First-principles data

The etch step (*NH)SiF3 + HF(g) → *NH2 + SiF4(g) (HF breaking the last Si-N back bond) on α-cristobalite SiO2(101) with 4.9 single silanols per nm² (1.63 nm² cell) was studied in r²SCAN+rVV10 (remark: the reference surface relaxed to a lower form), where its length of the new N-H bond in the product equals 1.01 Å.